Computed values

PET-OMat-S (machine-learned potential) run on Sc2InAlN4 (No. 10) finished: Voigt–Reuss–Hill shear modulus = 113.4 GPa, Hill Young's modulus EH = 284.7 GPa, Poisson's ratio (Voigt–Reuss–Hill average) = 0.256, longitudinal wave velocity of the polycrystalline aggregate = 8.038 km s⁻¹, speed of sound (shear waves, polycrystal) = 4.606 km s⁻¹, elastic Debye temperature θD = 681.4 K
PBEsol run on barium gallate (No. 88) finished: Voigt–Reuss–Hill shear modulus = 23.92 GPa, Hill Young's modulus EH = 66.79 GPa, elastic stiffness coefficient c11 = 139.2 GPa, elastic stiffness coefficient c12 = 54.97 GPa, elastic stiffness coefficient c13 = 99.60 GPa
PET-OMat-S (machine-learned potential) run on Zn6S3Se2Te (No. 115) finished: Voigt–Reuss–Hill shear modulus = 28.46 GPa, Hill Young's modulus EH = 73.49 GPa, elastic stiffness coefficient c11 = 106.7 GPa, elastic stiffness coefficient c12 = 23.98 GPa, elastic stiffness coefficient c13 = 46.35 GPa, elastic stiffness coefficient c33 = 81.37 GPa
PET-OMAD-S (machine-learned potential) run on Sc3SnC (No. 221) finished: Voigt–Reuss–Hill shear modulus = 82.94 GPa, Hill Young's modulus EH = 196.2 GPa, elastic stiffness coefficient c11 = 231.7 GPa, elastic stiffness coefficient c12 = 38.98 GPa, elastic stiffness coefficient c44 = 75.04 GPa, ω_max(Γ) of the simulation cell = 547.1 cm-1
MACE-MPA-0 (machine-learned potential) run on MgSc2Au (No. 123) finished: Voigt–Reuss–Hill shear modulus = 34.03 GPa, Hill Young's modulus EH = 87.48 GPa, elastic stiffness coefficient c11 = 106.7 GPa, elastic stiffness coefficient c12 = 60.94 GPa, elastic stiffness coefficient c13 = 49.89 GPa, elastic stiffness coefficient c33 = 84.16 GPa
PET-OMat-S (machine-learned potential) run on Ag2CdSnS2Se2 (No. 5) finished: Voigt–Reuss–Hill shear modulus = 14.73 GPa, Hill Young's modulus EH = 39.96 GPa, Poisson's ratio (Voigt–Reuss–Hill average) = 0.357, longitudinal wave velocity of the polycrystalline aggregate = 3.582 km s⁻¹, speed of sound (shear waves, polycrystal) = 1.691 km s⁻¹, elastic Debye temperature θD = 188.9 K
PET-OMAD-S (machine-learned potential) run on LiScPtSn (No. 216) finished: Voigt–Reuss–Hill shear modulus = 51.17 GPa, Hill Young's modulus EH = 132.6 GPa, elastic stiffness coefficient c11 = 140.9 GPa, elastic stiffness coefficient c12 = 92.11 GPa, elastic stiffness coefficient c44 = 83.59 GPa, Poisson's ratio (Voigt–Reuss–Hill average) = 0.296
PET-MAD-S 1.6 (machine-learned potential) run on MgZrCuZn (No. 216) finished: Voigt–Reuss–Hill shear modulus = 46.56 GPa, Hill Young's modulus EH = 120.2 GPa, elastic stiffness coefficient c11 = 137.6 GPa, elastic stiffness coefficient c12 = 74.60 GPa, elastic stiffness coefficient c44 = 60.51 GPa, Poisson's ratio (Voigt–Reuss–Hill average) = 0.290
PBEsol run on Lu2BiAsO8 (C2) finished: Voigt–Reuss–Hill shear modulus = 42.82 GPa, Hill Young's modulus EH = 117.5 GPa, Poisson's ratio (Voigt–Reuss–Hill average) = 0.372, longitudinal wave velocity of the polycrystalline aggregate = 4.890 km s⁻¹, speed of sound (shear waves, polycrystal) = 2.205 km s⁻¹
LDA run on HgCd2STe2 (C2) finished: Voigt–Reuss–Hill shear modulus = 19.95 GPa, Hill Young's modulus EH = 51.87 GPa, Poisson's ratio (Voigt–Reuss–Hill average) = 0.300, longitudinal wave velocity of the polycrystalline aggregate = 3.062 km s⁻¹, speed of sound (shear waves, polycrystal) = 1.637 km s⁻¹, elastic Debye temperature θD = 182.6 K
MACE-MPA-0 (machine-learned potential) run on Al2In2PAsSb2 (No. 42) finished: Voigt–Reuss–Hill shear modulus = 24.30 GPa, Hill Young's modulus EH = 63.67 GPa, ω_max(Γ) of the simulation cell = 360.6 cm-1, mixing energy relative to In4PAsSb2 and Al4PAsSb2 in the I-42m structure = 4.320 meV/atom, Poisson's ratio (Voigt–Reuss–Hill average) = 0.310, hardness (Vickers, empirical estimate) = 3.670 GPa
PET-OMat-S (machine-learned potential) run on AgSbTe (No. 12) finished: Voigt–Reuss–Hill shear modulus = 12.98 GPa, Hill Young's modulus EH = 33.80 GPa, Poisson's ratio (Voigt–Reuss–Hill average) = 0.302, longitudinal wave velocity of the polycrystalline aggregate = 2.612 km s⁻¹, speed of sound (shear waves, polycrystal) = 1.392 km s⁻¹, elastic Debye temperature θD = 149.8 K
MACE-MPA-0 (machine-learned potential) run on MgBeAsH (P3m1) finished: Voigt–Reuss–Hill shear modulus = 27.56 GPa, Hill Young's modulus EH = 72.39 GPa, elastic stiffness coefficient c11 = 138.8 GPa, elastic stiffness coefficient c12 = 74.91 GPa, elastic stiffness coefficient c13 = 28.66 GPa, elastic stiffness coefficient c33 = 81.01 GPa
PET-OMat-S (machine-learned potential) run on SrAg2Y (No. 225) finished: Voigt–Reuss–Hill shear modulus = 15.31 GPa, Hill Young's modulus EH = 41.11 GPa, elastic stiffness coefficient c11 = 63.86 GPa, elastic stiffness coefficient c12 = 33.35 GPa, elastic stiffness coefficient c44 = 15.35 GPa, Poisson's ratio (Voigt–Reuss–Hill average) = 0.343
PET-OMat-S (machine-learned potential) run on Pd5ZnAs (No. 123) finished: Voigt–Reuss–Hill shear modulus = 51.73 GPa, Hill Young's modulus EH = 138.7 GPa, elastic stiffness coefficient c11 = 196.0 GPa, elastic stiffness coefficient c12 = 114.5 GPa, elastic stiffness coefficient c13 = 122.8 GPa, elastic stiffness coefficient c33 = 192.0 GPa
EAM (force field) run on ZrTiNi6 (No. 65) finished: Voigt–Reuss–Hill shear modulus = 47.21 GPa, Hill Young's modulus EH = 127.3 GPa, ω_max(Γ) of the simulation cell = 341.0 cm-1, mixing energy relative to TiNi3 and ZrNi3 in the I4/mmm structure = -9.764 meV/atom, Poisson's ratio (Voigt–Reuss–Hill average) = 0.349, longitudinal wave velocity of the polycrystalline aggregate = 4.987 km s⁻¹
PET-OMAD-S (machine-learned potential) run on AgSc2AsSe2 (No. 119) finished: Voigt–Reuss–Hill shear modulus = 6.92 GPa, Hill Young's modulus EH = 19.94 GPa, elastic stiffness coefficient c11 = 74.10 GPa, elastic stiffness coefficient c12 = 51.69 GPa, elastic stiffness coefficient c13 = 53.15 GPa, elastic stiffness coefficient c33 = 57.35 GPa
PET-OMAD-S (machine-learned potential) run on GaB4As2P2Sb (No. 1) finished: Voigt–Reuss–Hill shear modulus = 87.82 GPa, Hill Young's modulus EH = 212.3 GPa, ω_max(Γ) of the simulation cell = 720.5 cm-1, mixing energy relative to GaB4P4Sb and GaB4As4Sb in the I-4 structure = 1.732 meV/atom, Poisson's ratio (Voigt–Reuss–Hill average) = 0.209, hardness (Vickers, empirical estimate) = 13.26 GPa
MACE-MPA-0 (machine-learned potential) run on Ba2AgAuO4 (No. 12) finished: Voigt–Reuss–Hill shear modulus = 25.01 GPa, Hill Young's modulus EH = 66.81 GPa, Poisson's ratio (Voigt–Reuss–Hill average) = 0.335, longitudinal wave velocity of the polycrystalline aggregate = 3.759 km s⁻¹, speed of sound (shear waves, polycrystal) = 1.871 km s⁻¹, elastic Debye temperature θD = 235.5 K
PET-MAD-S 1.6+D3(BJ) (machine-learned potential) run on Zn3PI3 (No. 6) finished: Voigt–Reuss–Hill shear modulus = 17.69 GPa, Hill Young's modulus EH = 44.69 GPa, Poisson's ratio (Voigt–Reuss–Hill average) = 0.263, longitudinal wave velocity of the polycrystalline aggregate = 3.324 km s⁻¹, speed of sound (shear waves, polycrystal) = 1.885 km s⁻¹, elastic Debye temperature θD = 203.2 K
PET-MAD-S 1.6 (machine-learned potential) run on SrMg2PAs (No. 156) finished: Voigt–Reuss–Hill shear modulus = 41.66 GPa, Hill Young's modulus EH = 97.96 GPa, elastic stiffness coefficient c11 = 107.9 GPa, elastic stiffness coefficient c12 = 25.42 GPa, elastic stiffness coefficient c13 = 23.44 GPa, elastic stiffness coefficient c33 = 93.65 GPa
PET-OMAD-S+D3(BJ) (machine-learned potential) run on TiSi2C3 (No. 156) finished: Voigt–Reuss–Hill shear modulus = 82.01 GPa, Hill Young's modulus EH = 216.1 GPa, elastic stiffness coefficient c11 = 379.3 GPa, elastic stiffness coefficient c12 = 112.1 GPa, elastic stiffness coefficient c13 = 97.39 GPa, elastic stiffness coefficient c33 = 405.1 GPa
PET-OMat-S (machine-learned potential) run on Sc2CuGa3 (P3m1) finished: Voigt–Reuss–Hill shear modulus = 61.26 GPa, Hill Young's modulus EH = 148.3 GPa, elastic stiffness coefficient c11 = 174.5 GPa, elastic stiffness coefficient c12 = 61.52 GPa, elastic stiffness coefficient c13 = 42.24 GPa, elastic stiffness coefficient c33 = 137.3 GPa
MACE-MPA-0 (machine-learned potential) run on Hf3ZrCN2 (No. 107) finished: Voigt–Reuss–Hill shear modulus = 129.6 GPa, Hill Young's modulus EH = 324.5 GPa, elastic stiffness coefficient c11 = 423.4 GPa, elastic stiffness coefficient c12 = 130.3 GPa, elastic stiffness coefficient c13 = 129.1 GPa, elastic stiffness coefficient c33 = 349.3 GPa
MACE-MPA-0 (machine-learned potential) run on RbFeO3 (No. 166) finished: Voigt–Reuss–Hill shear modulus = 19.18 GPa, Hill Young's modulus EH = 50.58 GPa, elastic stiffness coefficient c11 = 85.45 GPa, elastic stiffness coefficient c12 = 33.18 GPa, elastic stiffness coefficient c13 = 19.25 GPa, elastic stiffness coefficient c33 = 103.9 GPa
MACE-MPA-0 (machine-learned potential) run on barium aluminum niobate (No. 225) finished: Voigt–Reuss–Hill shear modulus = 93.31 GPa, Hill Young's modulus EH = 234.1 GPa, elastic stiffness coefficient c11 = 243.0 GPa, elastic stiffness coefficient c12 = 116.5 GPa, elastic stiffness coefficient c44 = 121.1 GPa, Poisson's ratio (Voigt–Reuss–Hill average) = 0.254
PET-OMat-S+D3(BJ) (machine-learned potential) run on Sn2HfS3Se3 (No. 156) finished: Voigt–Reuss–Hill shear modulus = 22.25 GPa, Hill Young's modulus EH = 55.78 GPa, elastic stiffness coefficient c11 = 122.5 GPa, elastic stiffness coefficient c12 = 33.66 GPa, elastic stiffness coefficient c13 = 12.53 GPa, elastic stiffness coefficient c33 = 38.24 GPa
PET-OMat-S (machine-learned potential) run on Mo2SiP (P4mm) finished: Voigt–Reuss–Hill shear modulus = 145.2 GPa, Hill Young's modulus EH = 354.9 GPa, elastic stiffness coefficient c11 = 357.7 GPa, elastic stiffness coefficient c12 = 137.2 GPa, elastic stiffness coefficient c13 = 134.1 GPa, elastic stiffness coefficient c33 = 391.4 GPa
r2SCAN run on AgBS2 (I-42d) finished: Voigt–Reuss–Hill shear modulus = 24.88 GPa, Hill Young's modulus EH = 68.88 GPa, elastic stiffness coefficient c11 = 151.5 GPa, elastic stiffness coefficient c12 = 81.47 GPa, elastic stiffness coefficient c13 = 82.66 GPa, elastic stiffness coefficient c33 = 110.5 GPa
PET-OMat-S (machine-learned potential) run on MnIr2Al3 (P4/mmm) finished: Voigt–Reuss–Hill shear modulus = 101.1 GPa, Hill Young's modulus EH = 252.0 GPa, elastic stiffness coefficient c11 = 327.8 GPa, elastic stiffness coefficient c12 = 127.9 GPa, elastic stiffness coefficient c13 = 114.0 GPa, elastic stiffness coefficient c33 = 188.1 GPa
PET-OMat-S (machine-learned potential) run on SrRuGe3 (No. 107) finished: Voigt–Reuss–Hill shear modulus = 26.72 GPa, Hill Young's modulus EH = 71.40 GPa, elastic stiffness coefficient c11 = 103.6 GPa, elastic stiffness coefficient c12 = 52.69 GPa, elastic stiffness coefficient c13 = 58.73 GPa, elastic stiffness coefficient c33 = 106.5 GPa
PBEsol run on AgSbSe (No. 62) finished: Voigt–Reuss–Hill shear modulus = 10.99 GPa, Hill Young's modulus EH = 30.53 GPa, Poisson's ratio (Voigt–Reuss–Hill average) = 0.389, longitudinal wave velocity of the polycrystalline aggregate = 3.178 km s⁻¹, speed of sound (shear waves, polycrystal) = 1.353 km s⁻¹, elastic Debye temperature θD = 149.1 K